Simulation summary

| formula | space group | method | average volume per atom [Å^3/atom] |
|---|---|---|---|
| CoBaTeO6 | P312, no. 149 | r²SCAN+U | 14 |
| lithium trifluoroberyllate | Pnma, no. 62 | DFT (r2SCAN) | 8 |